{"compound": "Pd3InSnBi", "space_group": "R3", "method": "hybrid DFT (HSE06)", "ΔEf [eV atom⁻¹]": -0.46}
{"compound": "ordered MgGeP₁.₅As₀.₅", "space_group": "#5", "method": "WC", "ΔEf [eV atom⁻¹]": -0.29}
{"compound": "titanium aluminum boride (TiAlB₄)", "space_group": "#191", "system": "(2+2) SL", "method": "DFT (r2SCAN)", "computed bandgap [eV]": 0.00}
{"compound": "intermetallic Mg₃Nb₂", "space_group": "#166", "method": "DFT (LDA)", "ΔEf [eV atom⁻¹]": 0.22}
{"compound": "HgGaSSe", "space_group": "#160", "method": "vdW-DF-cx", "N(E) within ~0.2 eV of EF [states/eV per atom]": 0.563}
{"compound": "ordered In₀.₇₅Ga₀.₂₅Sb₀.₂₅As₀.₇₅", "space_group": "#38", "system": "+3.6% (100) biaxial strain", "method": "hybrid DFT (HSE06)", "computed bandgap [eV]": 0.00}
{"compound": "CsAcSeTe", "space_group": "R3m", "system": "-2.4% uniaxial strain along [0001], other dimensions held", "method": "DFT (r2SCAN)", "computed bandgap [eV]": 2.33}
{"compound": "AuAlSSe", "space_group": "#24", "method": "DD-r²SCANH", "computed bandgap [eV]": 2.10}